Computed values

Sn(NMe2)4 adsorbed on fluorinated monoclinic HfO2(-111), with 18.3 F per nm², undissociated, 0.76 molecules/nm²
functional: r2SCAN+rVV10
remark: the surface is metastable, as it has a lower form; a bond of the surface opens
minimum N-Hf distance between adsorbate N and surface Hf: 2.26 Å
largest Sn-N bond length change, adsorbed minus free molecule: 0.106 Å
largest C-N bond length change, adsorbed minus free molecule: 0.040 Å
largest C-H bond length change, adsorbed minus free molecule: -0.016 Å